{"compound": "amorphous SiO2 with an orthorhombic Hf0.5Zr0.5O2(100) overlayer", "system": "Zr atom (bonded to 6 O at 2.07 to 2.33 Å; 2.1 Å from the defect's centre; 4.0 Å into the orthorhombic Hf0.5Zr0.5O2 from the interface) at an O vacancy (charge 0; 4.5 Å into the orthorhombic Hf0.5Zr0.5O2 from the interface) in a stack", "method": "PBEsol ΔSCF on HSE06 geometries", "remark": "atoms' shifts narrowly missed their lab check; one small model of the interface; the alloy is an ordered stand-in", "Zr 3d BE shift with respect to the mean line of pristine o-Hf0.5Zr0.5O2 [eV]": -0.84, "ΔE_IS(Zr 3d) relative to the mean line in defect-free o-Hf0.5Zr0.5O2 [eV]": -0.20, "final-state term of ΔE_B(Zr 3d) relative to the mean E_B inside defect-free orthorhombic Hf0.5Zr0.5O2 [eV]": -0.64}
{"compound": "monoclinic ZrO2", "system": "La–F defect pair (La_Zr–F_i), charge -2, atom: Zr with 7 O at 2.01 to 2.32 Å and 1 F at 2.25 Å, 2.3 Å from the defect", "method": "PBEsol ΔSCF on r2SCAN geometries", "remark": "such values missed their lab check, which had only other elements", "Zr 3d BE shift vs. pristine crystal [eV]": -0.35}